Ni3PtGeSi3 (space group Pm) by GGA-PBEsol (remark: doubtful: it includes the strain energy of another functional's geometry) => formation energy referenced to the Pm phases of Ni4GeSi3 and Pt4GeSi3 0.973 meV/atom
Li3AgBe4P4 (space group I4mm) by PET-OMat-S (machine-learned potential) => Hill shear modulus 34.24 GPa, Young's modulus (Voigt–Reuss–Hill average) 88.43 GPa, maximum zone-centre phonon frequency ω_max of the modelled cell 594.3 1/cm, formation energy referenced to the P4/nmm phases of LiBeP and AgBeP -2.146 meV/atom, isotropic Poisson ratio (VRH) 0.291
ordered In0.25Ga0.75As0.25P0.25Sb0.5 (space group No. 8), (010) surface plane, 4.2 Å film by LDA => EA 3.80 eV
SnCuO2 (space group No. 129), (100) surface plane, 3.8 Å film by revPBE+D3(BJ) => electron work function 4.34 eV
Ta2ZrPtSe8 (space group C2) by r²SCAN (remark: doubtful: it includes the strain energy of another functional's geometry) => E_f -0.85 eV/atom
PtNiSi (space group P3m1), neutral Ni vacancy (13-fold site), 24-atom cell, from the pure elements by GGA-PBE => E_form 0.89 eV
ordered Hg0.8Zn0.2Se0.2Te0.8 (space group No. 160), (11-20) surface plane, 4.5 Å film by r²SCAN => EA 3.62 eV
vacancy-ordered double perovskite Rb2TiCl6, (111) surface plane, 17.7 Å film by GGA-PBE => ionisation energy 6.70 eV
In3AlGa2P2As4 (space group No. 21) by MACE-MPA-0 (machine-learned potential) => volume per atom 25.6 Å³/atom
MoAl5 (space group No. 182), aluminum-site gallium (site 2 of 3), 1 in 30 by LDA => electronic density of states near the Fermi level (within about 0.4 eV) 0.203 states/eV per atom
InGaO3 (space group No. 161) by LDA (remark: doubtful: it includes the strain energy of another functional's geometry) => formation energy referenced to the R-3c phases of In2O3 and Ga2O3 21.63 meV/atom
ordered InSe0.75S0.25 (space group No. 8) by PBE+D3(BJ) => average electron effective mass 0.08 m_e